Ti2TaBi (space group P4/mmm)
functional: r2SCAN
Drude plasma energy ħΩ_p: 3.88 eV
Fermi-surface rms average of vF: 3.83 ×10⁵ m/s
λ × ρ0: 13.5 ×10⁻¹⁶ Ω m²
ħω_p,min: 3.53 eV
Drude plasma energy (maximum over directions): 4.51 eV
ρλ product along the best axis: 9.99 ×10⁻¹⁶ Ω m²

La3PtCu2In3 (space group P-62m)
functional: r2SCAN
Drude plasma energy ħΩ_p: 2.84 eV
Fermi-surface rms average of vF: 3.44 ×10⁵ m/s
λ × ρ0: 22.1 ×10⁻¹⁶ Ω m²
ħω_p,min: 2.53 eV
Drude plasma energy (maximum over directions): 3.38 eV
ρλ product along the best axis: 14.7 ×10⁻¹⁶ Ω m²

SrTa2Nb2O6 (space group P4/mmm)
functional: r2SCAN
Drude plasma energy ħΩ_p: 3.30 eV
Fermi-surface rms average of vF: 5.53 ×10⁵ m/s
λ × ρ0: 25.7 ×10⁻¹⁶ Ω m²
ħω_p,min: 3.06 eV
Drude plasma energy (maximum over directions): 3.42 eV
ρλ product along the best axis: 25.4 ×10⁻¹⁶ Ω m²

1T-NiTe2
functional: r²SCAN+rVV10
Drude plasma energy ħΩ_p: 4.94 eV
Fermi-surface rms average of vF: 6.34 ×10⁵ m/s
λ × ρ0: 14.0 ×10⁻¹⁶ Ω m²
ħω_p,min: 4.83 eV
Drude plasma energy (maximum over directions): 4.99 eV
ρλ product along the best axis: 13.6 ×10⁻¹⁶ Ω m²

BaPd4Bi12 (space group Im-3)
functional: r²SCAN+rVV10
Drude plasma energy ħΩ_p: 3.86 eV
Fermi-surface rms average of vF: 5.38 ×10⁵ m/s
λ × ρ0: 19.4 ×10⁻¹⁶ Ω m²

PdAuSe4 (space group #12)
functional: r2SCAN
Drude plasma energy ħΩ_p: 4.83 eV
Fermi-surface rms average of vF: 7.36 ×10⁵ m/s
λ × ρ0: 16.5 ×10⁻¹⁶ Ω m²
ħω_p,min: 3.02 eV
Drude plasma energy (maximum over directions): 5.65 eV
ρλ product along the best axis: 12.6 ×10⁻¹⁶ Ω m²

TiCuSi2 (space group #129)
functional: r2SCAN
Drude plasma energy ħΩ_p: 4.08 eV
Fermi-surface rms average of vF: 4.28 ×10⁵ m/s
λ × ρ0: 13.6 ×10⁻¹⁶ Ω m²
ħω_p,min: 3.69 eV
Drude plasma energy (maximum over directions): 4.26 eV
ρλ product along the best axis: 12.6 ×10⁻¹⁶ Ω m²

Ba2Au4Ga3Bi (space group #115)
functional: r2SCAN
Drude plasma energy ħΩ_p: 3.74 eV
Fermi-surface rms average of vF: 4.86 ×10⁵ m/s
λ × ρ0: 21.2 ×10⁻¹⁶ Ω m²
ħω_p,min: 2.46 eV
Drude plasma energy (maximum over directions): 4.24 eV
ρλ product along the best axis: 16.7 ×10⁻¹⁶ Ω m²

Sc3HfNi4 (space group #139)
functional: r2SCAN
Drude plasma energy ħΩ_p: 5.66 eV
Fermi-surface rms average of vF: 5.28 ×10⁵ m/s
λ × ρ0: 8.34 ×10⁻¹⁶ Ω m²
ħω_p,min: 5.28 eV
Drude plasma energy (maximum over directions): 5.85 eV
ρλ product along the best axis: 7.91 ×10⁻¹⁶ Ω m²

Ca2RuZn3 (space group #166)
functional: r2SCAN
Drude plasma energy ħΩ_p: 3.24 eV
Fermi-surface rms average of vF: 4.05 ×10⁵ m/s
λ × ρ0: 20.7 ×10⁻¹⁶ Ω m²
ħω_p,min: 3.05 eV
Drude plasma energy (maximum over directions): 3.60 eV
ρλ product along the best axis: 17.0 ×10⁻¹⁶ Ω m²

Zr3PdPt2Zn2In (space group #38)
functional: r2SCAN
Drude plasma energy ħΩ_p: 3.41 eV
Fermi-surface rms average of vF: 3.87 ×10⁵ m/s
λ × ρ0: 18.0 ×10⁻¹⁶ Ω m²
ħω_p,min: 1.97 eV
Drude plasma energy (maximum over directions): 5.10 eV
ρλ product along the best axis: 9.17 ×10⁻¹⁶ Ω m²

La8AsP3Se4 (space group #166)
functional: r²SCAN+rVV10
Drude plasma energy ħΩ_p: 3.78 eV
Fermi-surface rms average of vF: 6.25 ×10⁵ m/s
λ × ρ0: 22.6 ×10⁻¹⁶ Ω m²
ħω_p,min: 3.55 eV
Drude plasma energy (maximum over directions): 3.90 eV
ρλ product along the best axis: 21.7 ×10⁻¹⁶ Ω m²

ScRhAl (space group #62)
functional: r2SCAN
Drude plasma energy ħΩ_p: 3.59 eV
Fermi-surface rms average of vF: 3.80 ×10⁵ m/s
λ × ρ0: 15.5 ×10⁻¹⁶ Ω m²
ħω_p,min: 2.06 eV
Drude plasma energy (maximum over directions): 4.68 eV
ρλ product along the best axis: 9.34 ×10⁻¹⁶ Ω m²

Sr2Ir4Sn3Bi (space group P-4m2)
functional: r2SCAN
Drude plasma energy ħΩ_p: 3.33 eV
Fermi-surface rms average of vF: 4.40 ×10⁵ m/s
λ × ρ0: 20.5 ×10⁻¹⁶ Ω m²
ħω_p,min: 1.91 eV
Drude plasma energy (maximum over directions): 3.85 eV
ρλ product along the best axis: 15.7 ×10⁻¹⁶ Ω m²

Tm5Si3C (space group P63/mcm)
functional: r2SCAN
Drude plasma energy ħΩ_p: 2.07 eV
Fermi-surface rms average of vF: 2.25 ×10⁵ m/s
λ × ρ0: 28.8 ×10⁻¹⁶ Ω m²
ħω_p,min: 1.34 eV
Drude plasma energy (maximum over directions): 3.04 eV
ρλ product along the best axis: 15.1 ×10⁻¹⁶ Ω m²

Zr3Pd3Zn2 (space group #193)
functional: r2SCAN
Drude plasma energy ħΩ_p: 3.24 eV
Fermi-surface rms average of vF: 2.82 ×10⁵ m/s
λ × ρ0: 14.5 ×10⁻¹⁶ Ω m²
ħω_p,min: 2.87 eV
Drude plasma energy (maximum over directions): 3.89 eV
ρλ product along the best axis: 10.2 ×10⁻¹⁶ Ω m²

Ta6Mo5Mn (space group #71)
functional: r2SCAN
Drude plasma energy ħΩ_p: 4.38 eV
Fermi-surface rms average of vF: 4.33 ×10⁵ m/s
λ × ρ0: 12.2 ×10⁻¹⁶ Ω m²
ħω_p,min: 3.76 eV
Drude plasma energy (maximum over directions): 5.28 eV
ρλ product along the best axis: 8.31 ×10⁻¹⁶ Ω m²

PtPb3Bi (space group #136)
functional: r²SCAN+rVV10
Drude plasma energy ħΩ_p: 3.94 eV
Fermi-surface rms average of vF: 6.35 ×10⁵ m/s
λ × ρ0: 21.8 ×10⁻¹⁶ Ω m²
ħω_p,min: 3.44 eV
Drude plasma energy (maximum over directions): 4.79 eV
ρλ product along the best axis: 14.8 ×10⁻¹⁶ Ω m²

NbMnSn4 (space group #180)
functional: r2SCAN
Drude plasma energy ħΩ_p: 3.07 eV
Fermi-surface rms average of vF: 4.01 ×10⁵ m/s
λ × ρ0: 23.4 ×10⁻¹⁶ Ω m²
ħω_p,min: 2.11 eV
Drude plasma energy (maximum over directions): 3.45 eV
ρλ product along the best axis: 18.9 ×10⁻¹⁶ Ω m²

L10 PtCd
functional: r2SCAN
Drude plasma energy ħΩ_p: 7.28 eV
Fermi-surface rms average of vF: 11.5 ×10⁵ m/s
λ × ρ0: 11.3 ×10⁻¹⁶ Ω m²
ħω_p,min: 6.76 eV
Drude plasma energy (maximum over directions): 8.22 eV
ρλ product along the best axis: 9.36 ×10⁻¹⁶ Ω m²

Mg2RhBi (space group P4/mmm)
functional: r2SCAN
Drude plasma energy ħΩ_p: 6.88 eV
Fermi-surface rms average of vF: 10.4 ×10⁵ m/s
λ × ρ0: 12.2 ×10⁻¹⁶ Ω m²
ħω_p,min: 5.60 eV
Drude plasma energy (maximum over directions): 7.43 eV
ρλ product along the best axis: 11.3 ×10⁻¹⁶ Ω m²

Ni5Si2 (space group Cccm)
functional: r2SCAN
Drude plasma energy ħΩ_p: 2.99 eV
Fermi-surface rms average of vF: 2.70 ×10⁵ m/s
λ × ρ0: 16.2 ×10⁻¹⁶ Ω m²
ħω_p,min: 2.34 eV
Drude plasma energy (maximum over directions): 3.32 eV
ρλ product along the best axis: 13.1 ×10⁻¹⁶ Ω m²

Mg2AuZn (space group P21/m)
functional: r2SCAN
Drude plasma energy ħΩ_p: 6.64 eV
Fermi-surface rms average of vF: 10.3 ×10⁵ m/s
λ × ρ0: 12.2 ×10⁻¹⁶ Ω m²
ħω_p,min: 5.88 eV
Drude plasma energy (maximum over directions): 7.83 eV
ρλ product along the best axis: 8.98 ×10⁻¹⁶ Ω m²

Cs2In2Br5 (space group Ima2)
functional: r²SCAN+rVV10
Drude plasma energy ħΩ_p: 2.03 eV
Fermi-surface rms average of vF: 8.48 ×10⁵ m/s
λ × ρ0: 103 ×10⁻¹⁶ Ω m²
ħω_p,min: 1.10 eV
Drude plasma energy (maximum over directions): 2.37 eV
ρλ product along the best axis: 75.2 ×10⁻¹⁶ Ω m²